Simulation summary

formula	space group	case	theory	remark	result
BaMgAu2Al2	P-3m1	(11-20) surface, 9.0 Å film	mBEEF	-	density of states within about 0.2 eV of the Fermi level 0.400 states/eV per atom
Cs1 S2 Sm1	P63/mmc, No. 194	selenium-for-sulfur substitution, 25% Se substitution	PBEsol	-	lattice constant a 4.188 Å; lattice constant c 15.88 Å; mean distance from the doped site to its 3 nearest neighbours 2.903 Å; change in volume per atom 2.833 %
As1 Sr2	I4/mmm, No. 139	germanium-for-arsenic substitution, site fraction 1/10	r2SCAN	-	lattice constant a 4.830 Å; lattice constant c 16.95 Å; mean distance from the doped site to its 9 nearest neighbours 3.348 Å; change in volume per atom 0.020 %
VPd2Cu	P4/mmm	-	vdW-DF3-opt1	-	energy of formation -0.20 eV per atom
Au2InSn	R3m	-	PBEsol	-	lowest optical phonon at the zone centre (negative if imaginary) 68.18 cm⁻¹
quadruple perovskite CeMn4Cu3O12	-	-	HSE06	doubtful	largest spin moment on one atom 3.414 μB
Ag1 Sb3(10-10) slab	R-3m, No. 166	12.1-Å-thick slab	PBEsol	-	density of states within about 0.2 eV of the Fermi level 0.393 states/eV per atom
ordered Sn1.5Ge2.5C	Imm2, No. 44	-	rev-vdW-DF2	-	calculated band gap 0.00 eV
Cd6 S2 Se3 Te1	P31m, No. 157	-	TM	-	hole mass (harmonic mean over directions) 0.292 m_e
Rb2Ni3S4	Fmmm	neutral S vacancy, 36-atom cell	HSE06	-	calculated widest gap near the Fermi level 1.729 eV; calculated gap between filled and empty levels 1.729 eV
Ca6 Mg2 O1	Fm-3m, No. 225	-	r2SCAN	-	energy of formation -0.69 eV per atom
AlB2-type HfB2	P6/mmm	Re substituting for Hf, 1 in 8	PBEsol	-	density of states within about 0.4 eV of the Fermi level 0.186 states/eV per atom
In2 Sc9 Zr1	P4/mmm, No. 123	yttrium-for-scandium substitution (site 1 of 4), site fraction 1/18	MS-PBEl	doubtful: it includes the strain energy of another functional's geometry	substitution energy 0.28 eV
Al4 La1 Pd2 Ru1	R-3m, No. 166	-	HSE06	-	density of states within about 0.4 eV of the Fermi level 0.324 states/eV per atom
YAP (yttrium orthoaluminate)	-	palladium-for-aluminum substitution, 25% Pd substitution	HSE06	-	calculated widest gap near the Fermi level 2.878 eV; calculated gap between filled and empty levels 2.595 eV; net spin moment of the cell 1 μB; largest spin moment on one atom 0.612 μB
Fe1 S6 Ta2	C2/m, No. 12	two-dimensional (2D) nanosheet, number of layers: 1	rVV10	-	work function 5.67 eV
Cs2 Ni1 Po2(100) slab	Immm, No. 71	7.9-Å-thick slab	HISS	-	electron affinity 1.90 eV
Hf2Co2Au	P4/mbm	-	PET-OMat-S (machine-learned potential)	-	elastic constant C44 68.58 GPa; Poisson's ratio (Hill average) 0.352; longitudinal speed of sound in a polycrystal 4.034 km/s; transverse speed of sound in a polycrystal 1.927 km/s; elastic Debye temperature 256.4 K
PtAuGa2	P-3m1	Si substituting for Ga, 5.56% Si	PBEsol	-	density of states within about 0.4 eV of the Fermi level 0.357 states/eV per atom
S1 Se1 Si1	P21/c, No. 14	two-dimensional (2D) nanosheet, 3 layers thick	PET-OMAD-S+D3(BJ) (machine-learned potential)	-	cleavage energy 0.39 J/m²
Al2 Co3 Cu1	P4/mmm, No. 123	-	r2SCAN	-	net moment 0.29 μB per atom
BaPbF6	R-3	(11-20) surface, 7.4 Å film	PBEsol	-	ionization potential 9.34 eV
C6 Nb1 Ti5(010) slab	C2/m, No. 12	4.6-Å-thick slab	PET-OMat-S (machine-learned potential)	-	surface energy 3.44 J/m²
Au2 Mg1 Sc1 Si2(11-20) slab	P-6m2, No. 187	6.3-Å-thick slab	HSEsol+SOC	-	work function 4.39 eV